DFT results

At the PBEsol level, FeCo2 [#187] (ε_biax = +1.2% in the (0001) plane) shows a strain perpendicular to the (0001) plane of 0.125 %.